Computed values

zinc-blende InP (F-43m), Mg(i), most stable configuration on the diffusion path | HSE (remark: the same calculation in r2SCAN missed its lab check) | relaxation volume (charge +2, Fermi level at the valence band top) 19.0 Å³ | relaxation volume (charge +2, Fermi level at the conduction band bottom) 47.4 Å³
hydroxylated monoclinic ZrO2(-111), with 4.5 bridging OH per nm², after replacing 0.8 OH per nm² by F, reaction OH(surface) + HF(g) → F(surface) + H2O(g), 1.33 nm² cell | HSE06//r2SCAN+rVV10 (remark: not checked against measurements) | mean reaction energy (from zero up to this coverage) -0.67 eV
zinc-blende SiGe (F-43m), vacancy of Si next to interstitial F, an ordered alloy, net spin 2 μB at charge -1 and 1 μB at charge -2 | HSE (remark: the same atoms are lower as another defect; the spin is unsure; such barriers missed their lab check, and real ones can be far lower) | classical capture barrier from the configuration-coordinate curves (electron capture at charge -1) 0.01 eV | Marcus capture barrier (electron capture at charge -1) 0.01 eV | Marcus capture barrier (hole capture at charge -2) 1.20 eV
cyclo[CCCHCHCHCH]* -> cyclo[CCCCHCHCH]* + H* on Al-terminated Al3Ti(110) | r2SCAN+rVV10//rev-vdW-DF2 (remark: not checked against measurements) | reaction energy (each species adsorbed separately) 0.51 eV
diamond-cubic Ge (Fd-3m), Se migration by the vacancy mechanism, path: the lowest for long-range travel, on Ge's site, paired with a vacancy of Ge, charge -2 | r²SCAN (remark: this method missed its lab check) | migration barrier at a hydrostatic volume change of -1.5% 1.271 eV | migration barrier at a hydrostatic volume change of +1.5% 1.310 eV | migration barrier at -2% biaxial strain in the (001) plane in the most favourable orientation 1.233 eV | migration barrier at +2% biaxial strain in the (001) plane in the most favourable orientation 1.316 eV | migration barrier at -1% strain under uniaxial stress along [110] in the most favourable orientation 1.264 eV | migration barrier at +1% strain under uniaxial stress along [110] in the most favourable orientation 1.276 eV
bare Co(0001) slab, O atom (bonded to H and C; donating an H bond to O) of intact adsorbed acetylacetone (enol), surface coverage 1.19 nm⁻² | r2SCAN ΔSCF on r2SCAN+rVV10 geometries (remark: not checked against measurements) | core-level O 1s binding-energy shift (relative to O bonded to H and C in gaseous Hacac, after adding the adsorbate-free surface's work function) -1.36 eV | initial-state part of the O 1s shift (relative to O bonded to H and C in gaseous Hacac, after adding the adsorbate-free surface's work function) 1.16 eV | final-state (screening) part of the O 1s shift (relative to O bonded to H and C in gaseous Hacac, after adding the adsorbate-free surface's work function) -2.52 eV
the reaction BH2OC(CH3)(CHC(CH3)(O))* → acac* + BH2* on Ir(111), acac: acetylacetonate | r2SCAN+rVV10//rev-vdW-DF2 (remark: not checked against measurements) | reaction energy (each species adsorbed separately) 0.36 eV
amorphous gallium zinc oxide with an atomic Ga:Zn ratio of 2:1, Ga atom (neighbours O at 1.81, 1.84, 1.89, 2.01 and 2.34 Å; nearest metal Zn at 2.86 Å; 4.71 Å from the defect) at an O vacancy (charge +1; the missing O was bonded to 2 Ga and 1 Zn; nearest metals Ga at 1.4 Å, Ga at 1.8 Å, Zn at 2.6 Å, Ga at 3.5 Å and Zn at 3.6 Å) | LAK on r2SCAN geometries (remark: not checked against measurements; a learned potential made the glass; the isotropic part lacks core polarization; this form is never the stable one in HSE06) | isotropic ⁶⁹Ga hyperfine coupling 64.5 MHz | principal ⁶⁹Ga hyperfine value (smallest in size) 61.0 MHz | principal ⁶⁹Ga hyperfine value (middle in size) 61.1 MHz | principal ⁶⁹Ga hyperfine value (largest in size) 71.5 MHz
electron-impact ion-pair formation from gas-phase SbHCl2 giving SbCl2⁺ and H⁻ | ωB97M-V//ωB97X-D3(BJ) (remark: not checked against measurements) | thermochemical threshold energy at 0 K 10.14 eV
adsorbate-free amorphous Al2O3, etch step HBr(g) → Br (on 1 Al) + H (on 1 O) (HBr splitting its H-Br bond, starting over Al and O), in-plane cell area of 1.11 nm² | r2SCAN+rVV10 (remark: one patch of a glass that a learned potential made) | highest occupied level of the slab (before the step, relative to vacuum) -7.20 eV | lowest unoccupied level of the slab (before the step, relative to vacuum) -2.90 eV | change in the cell's outward dipole (with the products adsorbed, from the surface before the step) -0.11 e Å
an isolated pair of neutral Rh and Cd atoms, lowest electronic state found, spin-unrestricted | scalar-relativistic r2SCAN | net number of unpaired spins (1.8 Å apart) 1 | net number of unpaired spins (2 Å apart) 1 | net number of unpaired spins (2.2 Å apart) 1
hydrogen-occupied oxygen vacancy (one H) in a-In-Ga-Zn-O, metal atomic ratio In:Ga:Zn = 1:3:6, site average | HSE06 (relaxed in HSE06) (remark: a learned potential made the glass; not checked against measurements) | lowest single-hop barrier (charge +1, from H on metal to a hydroxyl) 1.26 eV | lowest single-hop barrier (charge +1, H moves among the metals) 1.48 eV
SiO2(101) (α-cristobalite, single SiOH: 4.9 nm⁻²), N atom (in C6H19AlHfN3O2; bonded to 2 C and Hf; one of 3 alike) of the adsorbed product of the step Al-O-H* + Hf(NMe2)4 → Al-O-Hf(NMe2)3* + HNMe2 (earlier: AlMe3 monomer binds at O-H and loses Me as CH4, then H2O replaces the grafted group's Me with OH, releasing CH4 (twice)), surface coverage 0.61 nm⁻² | PBEsol ΔSCF on r2SCAN+rVV10 geometries (remark: its lab check passed, but had no case like this; the product may have lower forms) | core-level N 1s binding energy (from the vacuum level of the adsorbate-free surface, calibrated to one measured line) 403.49 eV
Al2SiO5 (amorphous), reaction Al-O + HF → Al-F + H-O of one molecule with one Al-O bond, at one 1.72 Å bond picked for a low transition state, with the attacked Al bonded to 4 O, and the leaving O to 1 Si and 1 Al at an angle of 121° to the bond, at the transition state | r2SCAN+rVV10 (remark: a learned potential made the glass; the attacked bond doesn't fully break) | Bader charge of the attacked Al 2.51 e | Bader charge of the leaving O -1.58 e | Bader charge of the molecule's F -0.83 e | Bader charge of the transferred H 0.73 e
perovskite SrHfO3 with 1 Al for Hf and 1 F for O in 8 formula units, lowest arrangement found, stress-free, space group P1, pseudocubic axes a ≤ b ≤ c | DFT-LDA (remark: the same calculation in r2SCAN+rVV10 missed its lab check) | soft-mode frequency along a 183 cm-1 | soft-mode frequency along b 232 cm-1 | soft-mode frequency along c 92 cm-1 | soft-mode share of the ionic permittivity along a 0.09 | soft-mode share of the ionic permittivity along b 0.07 | soft-mode share of the ionic permittivity along c 0.12
amorphous In-Ga-Zn-O (In:Ga:Zn = 10:1:1), In atom (neighbours O at 2.11, 2.13, 2.14, 2.19 and 2.27 Å; nearest metal In at 3.12 Å; 5.43 Å from the defect) at an O vacancy holding one H (charge 0; as H on metal; the missing O was bonded to 4 In; nearest metals In at 1.9 Å, In at 2.3 Å, Zn at 2.6 Å, In at 2.8 Å and In at 2.9 Å) | LAK on r2SCAN geometries (remark: a learned potential made the glass; it may ionize in a larger cell; this form is never the stable one in HSE06) | net s spin on the atom (in its PAW sphere) 0.002 electrons | net p spin on the atom (in its PAW sphere) -0.001 electrons | net d spin on the atom (in its PAW sphere) 0.000 electrons
La,P-codoped polar orthorhombic Hf0.5Zr0.5O2 (Pca2₁) with 6.25% La and 6.25% P on the cation sites, stress-free, one Hf14Zr14La2P2O64 SQS, monodomain, 1 = long axis, 3 = polarization direction with fluorite as the nonpolar reference | r²SCAN (remark: not checked against measurements; the polar phase is strongly distorted; a more distorted form of the stress-free polar phase is lower) | elastic constant C44 66 GPa | elastic constant C55 25 GPa | elastic constant C66 48 GPa
step in which adsorbed MoO(CH3)Cl2 and adsorbed H react to give adsorbed MoOCl2 and adsorbed CH4 on Mo(110) | optB88-vdW//rev-vdW-DF2 (remark: this method puts whole depositions too far uphill; a bond is so stretched that an adsorbate may be little more than its pieces) | reaction energy (each species adsorbed separately) 0.29 eV
gas-phase dissociative electron attachment e⁻ + SiBr(NMe2)2 → Si(NMe2)2 + Br⁻ | r2SCAN-D4//ωB97X-D3(BJ) (remark: not checked against measurements) | thermochemical threshold energy at 0 K -0.80 eV
gaseous InHEt2⁻, doublet, anion of: diethylhydridoindium | ωB97X-D3(BJ) | Hirshfeld charge on the In atom 0.01 e | Hirshfeld charge on the lone H on the central In -0.24 e | Hirshfeld charge on each ethyl ligand -0.39 e | Hirshfeld spin population on the In atom 0.75 | Hirshfeld spin population on the lone H on the central In 0.06 | Hirshfeld spin population on each ethyl ligand 0.1
ABC-type thermal ALD of IrSi (A = IrCl(CO)3, B = SiHCl3, C = H2) on Si-terminated IrSi(011) (cell axes b < a < c), doses: 10 Pa for 2 s then 100 Pa for 10 s then 100 Pa for 10 s, with 5 s purges | a mean-field microkinetic model on r2SCAN+rVV10//rev-vdW-DF2 (worse than guessing on published processes) (remark: this model missed its lab check; growth from the precursor alone may be false; the model has no sink for the precursor's carbon, so any that stays limits growth; some by-products' volatility is assumed; self-limited growth, off the film's composition, with solid C favoured) | net Ir growth per cycle (200 °C) 2.5 atoms/nm² | net Si growth per cycle (200 °C) -0.0050 atoms/nm²
hexagonal SiC (P63mc), one Zr atom replacing one Si atom at the (5,3)-type triple Shockley SF on (0001), 4H polytype, Zhdanov symbol read towards the Si-terminated face, charge state q = 0 | r2SCAN (VASP) | relaxation volume (far from the fault) 10.8 Å³
a-Si3N4 with 4.3 NH2/nm² and 4.3 NH/nm², reaction NH2* + FC6H4NH2 → C6H5FN* + NH3, supercell area of 1.16 nm² | r2SCAN+rVV10 (remark: not checked against measurements; its edge-sharing tetrahedra may be unusually reactive; one patch of a glass that a learned potential made; the slab has a lower form) | reaction energy (from the separated reactants to the adsorbed products) -0.78 eV | reaction energy (from the separated reactants to the separated products) -0.26 eV | desorption energy of the gaseous product 0.52 eV
the reaction NH3* → NH2* + H* on Ru(0001) precovered with 1.3 PhEt per nm², 1.59 nm² cell, PhEt: ethylbenzene | harmonic transition-state theory on rev-vdW-DF2 (remark: this method missed its lab check on clean surfaces' barriers) | log10 of the forward rate constant in s⁻¹ (200 °C) 1.0 | log10 of the forward rate constant in s⁻¹ (300 °C) 3.1 | log10 of the forward rate constant in s⁻¹ (400 °C) 4.6 | log10 of the backward rate constant in s⁻¹ (300 °C, per site at unit coverages) 1.2 | log10 of the reaction probability per collision from the gas (300 °C, if the layer doesn't block it) -4.5